Simulation summary

According to r2SCAN meta-GGA, an As dopant on a Si site neighboring a Cl dopant on a C site in 4H-SiC (remark: As_Si–Cl_C(+4) may not be converged) has a lowest energy found relative to the nearest-neighbour configuration for defects 3.61 Å apart in charge state +4 of -0.91 eV.